Calculated properties

| Crystal | Symmetry | Theory | Minimum principal converse piezoelectric coefficient d with the field along the polar axis [pC/N] | Maximum thickness-shear electromechanical coupling coefficient k² [%] | Maximum e<sub>31</sub>,f [C m⁻²] | Maximum energy harvesting figure of merit e<sub>31</sub>,f²/ε [GPa] |
|---|---|---|---|---|---|---|
| wurtzite lithium bromide | P6<sub>3</sub>mc | r²SCAN+rVV10 | -9.1 | 11.1 | 0.31 | 2.1 |